DFT results

1. thulium aluminum carbide (Tm2AlC) [P6_3/mmc, #194]: DFT-r2SCAN (remark: 4f moments left out; the magnetic order is undecided) magnetization M 0.05 μB per atom
2. Ba15Cu8VO24 [C2]: r2SCAN+U magnetization M 0.02 μB per atom
3. Ga2MoO6 [P42/mnm]: r2SCAN+U+rVV10 magnetization M 0.00 μB per atom
4. Lu3SeS2 [P-3m1]: r2SCAN+rVV10 magnetization M 0.00 μB per atom
5. Ti3CBi [Cmcm]: DFT-r2SCAN magnetization M 0.00 μB per atom
6. Hg6O7Si2 [C2/m, #12]: DFT-r2SCAN magnetization M 0.00 μB per atom
7. Ca-Au-In compound Ca3Au3In [Pnma, #62]: DFT-r2SCAN magnetization M 0.00 μB per atom
8. bismuth scandium indium oxide (Bi8ScIn7O24) [P1, #1]: r2SCANh magnetization M 0.00 μB per atom
9. strontium copper oxide (SrCuO2) [Cmcm, #63]: DFT-r2SCAN magnetization M 0.00 μB per atom
10. strontium gallium phosphide (Sr3Ga2P4) [C2/c, #15]: r2SCAN+rVV10 magnetization M 0.00 μB per atom
11. CdN2Si [Pmc2_1, #26]: DFT-HSE06 magnetization M 0.00 μB per atom
12. Y4CoCu3 [Pm]: DFT-r2SCAN magnetization M 0.00 μB per atom
13. La-Ni-Au compound La5NiAu2 [Pbam, #55]: r2SCAN+rVV10 magnetization M 0.00 μB per atom
14. Lu2Ni2Ga [Immm]: DFT-PBEsol magnetization M 0.00 μB per atom
15. scandium titanium germanide (Sc2Ti3Ge4) [Pnma, #62]: DFT-r2SCAN magnetization M 0.23 μB per atom
16. Cs5I2P2 [Cmce, #64]: r2SCAN+rVV10 (remark: the magnetic order is undecided) magnetization M 0.11 μB per atom
17. cobalt gallium aluminum nitride (CoGa7Al24N32) [Cm, #8]: DFT-r2SCAN (remark: the magnetic order is undecided) magnetization M 0.06 μB per atom
18. scandium gallium telluride (Sc7Ga2Te2) [Imm2, #44]: r2SCAN+rVV10 magnetization M 0.00 μB per atom
19. 6H-perovskite Ba3O9Sb2Zn: DFT-r2SCAN magnetization M 0.00 μB per atom
20. nickel phosphide (Ni5P) [C2/m, #12]: DFT-r2SCAN magnetization M 0.07 μB per atom
21. Zn12GeSi5O24 [P1]: r2SCANh magnetization M 0.00 μB per atom
22. silver bismuth palladium selenide (Ag18Bi5PdSe18) [P1, #1]: r2SCAN+rVV10 magnetization M 0.00 μB per atom
23. BaC2N4Zn [Pbca, #61]: DFT-r2SCAN magnetization M 0.00 μB per atom
24. TbSe2 [P21/c]: DFT-r2SCAN (remark: 4f moments left out) magnetization M 0.00 μB per atom